Simulation summary

| compound | symmetry | case | method | remark | result |
|---|---|---|---|---|---|
| B<sub>4</sub>NiZr | Cmmm, #65 | - | PBEsol | - | atomic volume 8.7 Å^3/atom |
| GaIr<sub>2</sub>Ni | P4/mmm, #123 | - | r²SCAN | - | near-Fermi-level density of states (DOS, window half-width ≈ 0.2 eV) 0.765 states/eV per atom; average Fermi velocity 3.426 10⁵ m/s; G<sub>VRH</sub> 98.73 GPa; Young's modulus (Voigt–Reuss–Hill average) 264.4 GPa; C11 466.1 GPa; C12 116.5 GPa |
| Ba<sub>2</sub>BiNbO<sub>6</sub> | R-3, #148 | +1% (0001) biaxial strain | r²SCAN | without LO-TO splitting | top zone-centre optical mode 740 cm^-1 |
| HfPdPtSc | F-43m, #216 | - | PBEsol | - | Debye temperature Θ<sub>D</sub> from the average sound velocity 229.0 K |
| Na2AgCl3 | Immm | +1% biaxial strain in the (001) plane | HSE06 | - | calculated lowest direct band-gap energy E<sub>dir</sub> 4.477 eV; E<sub>strain</sub> 0.660 meV per atom; average in-plane stress (σ<sub>xx</sub> + σ<sub>yy</sub>)/2 (tensile > 0) 0.469 GPa |
| K<sub>3</sub>S<sub>4</sub>Ta | I-43m, #217 | - | PBEsol | - | static dielectric constant κ 9.9 |
| N<sub>3</sub>Sb<sub>2</sub>Ta | P4/mmm, #123 | - | HSE06 | - | near-Fermi-level density of states (DOS, window half-width ≈ 0.2 eV) 0.308 states/eV per atom |
| AuNi<sub>5</sub>Sn<sub>6</sub> | R-3, #148 | at a pressure of 12 GPa | PBEsol | - | atomic volume 16.3 Å^3/atom |
| InO<sub>2</sub>Pd | P6<sub>3</sub>/mmc, #194 | - | PBEsol | - | lowest zone-centre optic mode frequency (negative when imaginary) 41.86 cm^-1 |
| half-Heusler BiErPt | - | +1% (001) biaxial strain | WC | doubtful: the run may have ended in a false, metastable or unconverged electronic or spin state | near-Fermi-level density of states (DOS, window half-width ≈ 0.2 eV) 6.088 states/eV per atom; average Fermi velocity 0.376 10⁵ m/s; spin polarization near the Fermi level -94.33 %; maximum local spin moment 2.567 Bohr magnetons |
| rhodium monophosphide | Cmcm, #63 | - | rev-vdW-DF2 | - | atomic volume 15.5 Å^3/atom |
| yavapaiite-type BaHfO<sub>8</sub>P<sub>2</sub> | - | +0.75% axial strain in the [001] direction | PBEsol | - | atomic volume 14.8 Å^3/atom |
| Hf<sub>2</sub>S<sub>2</sub>Se<sub>4</sub>Sn | P3m1, #156 | +1.5% (0001) biaxial strain | r2SCAN+rVV10 | - | calculated electronic band gap 0.83 eV |
| Co<sub>5</sub>MnSb | P4/mmm, #123 | - | PBEsol+DMFT | - | calculated electronic band gap 0.00 eV |
| RbHgBiCl6 | P312 | - | LAK | - | m<sub>e</sub>* 1.00 m_e |
| Cd<sub>2</sub>S<sub>3</sub>SeSn<sub>2</sub> | Cm, #8 | - | PBEsol | - | bulk elastic modulus 65 GPa |
| AlBaH<sub>6</sub>Na | F-43m, #216 | - | HSE06 | - | calculated lowest direct band-gap energy E<sub>dir</sub> 3.932 eV; hole eff. mass (directional harmonic avg.) 0.732 m_e |
| CuHfIr<sub>2</sub> | I4/mmm, #139 | - | HSE06 | doubtful: it includes the strain energy of another functional's geometry | ΔH<sub>f</sub> -0.56 eV per atom |
| Cr<sub>2</sub>La<sub>2</sub>O<sub>3</sub>Te<sub>2</sub> | I4/mmm, #139 | - | LAK | not the ground state | total magnetic moment per atom 0.89 μB per atom |
| Zr2NiAl8 | P4/mmm | - | HSE06 | - | atomic volume 16.4 Å^3/atom |
| BiCa<sub>2</sub>OSbSr<sub>2</sub> | I4mm, #107 | -2% axial strain in the [001] direction | MS-PBEl | - | calculated electronic band gap 1.03 eV |
| Cu<sub>2</sub>IrZn<sub>3</sub>Zr<sub>3</sub> | P-62m, #189 | - | MACE-MPA-0 (machine-learned potential) | - | atomic volume 16.6 Å^3/atom |
| GaNSr | P4/nmm, #129 | uniaxially strained by -3% along [100], zero transverse strain | r²SCAN | - | average nearest-neighbour interatomic distance 2.102 Å; min. N–1NN distance 1.840 Å; largest N–ligand distance in the first coordination shell 1.840 Å |
| BaAgAu2Ga | I-4m2 | - | AM05 | - | ΔH<sub>f</sub> -0.40 eV per atom |